[HSE06] Al6NP4As [P3m1], pressurized to 2 GPa: (V − V0)/V0 = -2.003 %
[r2SCAN] Ag3Zn2F7 [I4/mmm], pressurized to 8 GPa: (V − V0)/V0 = -7.404 %